1. Bi (space group P4/nmm, no. 129), at 1.5 GPa: PET-OMat-S (machine-learned potential) lowest zone-center optical phonon frequency (negative if imaginary) 20.86 cm-1
2. Cs2GeSnBr2Cl4 (space group I4/mmm, no. 139): rev-vdW-DF2 lowest zone-center optical phonon frequency (negative if imaginary) -70.82 cm-1
3. ZrSn3C4 (space group P-43m, no. 215): GGA-PBEsol lowest zone-center optical phonon frequency (negative if imaginary) 125.3 cm-1, average high-frequency dielectric constant 11.16
4. Zn6SSe5 (space group P3m1, no. 156): AM05 lowest zone-center optical phonon frequency (negative if imaginary) 33.53 cm-1
5. GeSi3 (space group R3m, no. 160), +3% equibiaxial strain in (0001), other strain components zero: GGA-PBE lowest zone-center optical phonon frequency (negative if imaginary) 97.07 cm-1
6. Ni5Si3 (space group Cmmm): GGA-PBEsol lowest zone-center optical phonon frequency (negative if imaginary) -47.11 cm-1
7. BaPd2Sb2 (space group P4/mmm, no. 123): CHGNet 0.3.0 (machine-learned potential) lowest zone-center optical phonon frequency (negative if imaginary) 18.04 cm-1
8. SnSiGe2 (space group P3m1, no. 156): GGA-PBE lowest zone-center optical phonon frequency (negative if imaginary) 50.79 cm-1
9. Al3Sn (space group C2/m, no. 12): GGA-PBEsol lowest zone-center optical phonon frequency (negative if imaginary) 16.39 cm-1
10. NiAuZn2Ge2 (space group R3m): PET-OMat-S (machine-learned potential) lowest zone-center optical phonon frequency (negative if imaginary) 45.34 cm-1
11. In2PAs (space group P-4m2, no. 115), [110], [001] shear strain component = +3.6%: RPBE lowest zone-center optical phonon frequency (negative if imaginary) 57.41 cm-1
12. ZrAgZnC2 (space group I-4m2, no. 119): GGA-PBE lowest zone-center optical phonon frequency (negative if imaginary) 30.79 cm-1
13. BaSrZr2O6 (space group P4/mmm, no. 123): rigid-ion Morse (force field) lowest zone-center optical phonon frequency (negative if imaginary) 75.83 cm-1
14. Si3Ge2Sn (space group P3m1, no. 156), (0001)-plane biaxial strain: +2.4%: PET-OMat-S (machine-learned potential) lowest zone-center optical phonon frequency (negative if imaginary) 51.93 cm-1
15. B3NP2 (space group Imm2, no. 44), (100)-plane biaxial strain: +3%: GGA-PBEsol lowest zone-center optical phonon frequency (negative if imaginary) 291.6 cm-1
16. Zr2GeSiS2 (space group P-4m2, no. 115), (001)-plane biaxial strain: +0.8%: PET-OMat-S (machine-learned potential) lowest zone-center optical phonon frequency (negative if imaginary) 123.8 cm-1
17. ZrNbSi2 (space group Pmmm, no. 47), at 2.5 GPa: PET-OMAD-S (machine-learned potential) lowest zone-center optical phonon frequency (negative if imaginary) -68.49 cm-1
18. SrTiO3 (space group P4mm, no. 99), (001)-plane biaxial strain: -0.8%: GGA-PBEsol lowest zone-center optical phonon frequency (negative if imaginary) 100.3 cm-1
19. Mg7Zr (space group Fm-3m): EAM (force field) lowest zone-center optical phonon frequency (negative if imaginary) 94.69 cm-1
20. β-Sn (space group I41/amd, no. 141): PET-OMAD-S (machine-learned potential) lowest zone-center optical phonon frequency (negative if imaginary) 40.62 cm-1
21. Sr2Ta2O7 (space group Fd-3m, no. 227): MACE-MPA-0+D3(BJ) (machine-learned potential) lowest zone-center optical phonon frequency (negative if imaginary) 44.30 cm-1
22. InSnTe2 (space group P4/mmm, no. 123), (001)-plane biaxial strain: -0.5%: MACE-MPA-0 (machine-learned potential) lowest zone-center optical phonon frequency (negative if imaginary) 29.39 cm-1
23. marcasite-type RuAs2: GGA-PBE lowest zone-center optical phonon frequency (negative if imaginary) 124.6 cm-1
24. NaFe4BiO8 (space group R3m, no. 160): SevenNet-0 (machine-learned potential) (remark: not the ground state) lowest zone-center optical phonon frequency (negative if imaginary) 95.75 cm-1